Simulation summary

| Crystal | Symmetry | Case | Theory | Result |
|---|---|---|---|---|
| orthorhombic Ir5Co3 | Cmmm | neutral antisite Co on the Ir sublattice (site 1 of 3), 32 atoms/cell | MS1 | N(E) within ~0.4 eV of E_F 1.076 states/eV per atom; spin polarisation in the vicinity of the Fermi level 14.35 %; net μ_spin per cell 22.09 μB; largest on-site spin moment 1.859 μB |
| monoclinic ZrTeS4 | C2/m | sheet, 3-layer-thick film | rVV10 | VBM depth below vacuum 6.1 eV |
| (100)-oriented tetragonal CsKS surface | P4/nmm | 10.1 Å thick layer | HSE06 | CBM depth below vacuum 0.9 eV |
| tetragonal LaYIr2P2O2 | P4mm | substitutional Se on the P site (site 1 of 2), 1 of 8 replaced | HSE06 | N(E) within ~0.4 eV of E_F 0.141 states/eV per atom |
| (010)-oriented orthorhombic Hg2ZnS3 surface | Cmc21 | 7.0 Å thick layer | HSE06 | VBM depth below vacuum 6.2 eV |
| cubic ordered Mg0.25Cd1.75Si | P-43m | - | MS-PBEl | formation enthalpy 0.2 eV/atom |
| (001)-oriented orthorhombic La3PSe2 surface | Immm | 6.4 Å thick layer | PBEsol | N(E) within ~0.2 eV of E_F 0.373 states/eV per atom |
| trigonal SrPt2Si | P3212 | substitutional Ca on the Sr site, 1 of 9 replaced | r2SCAN | energy of substitution 0.0 eV |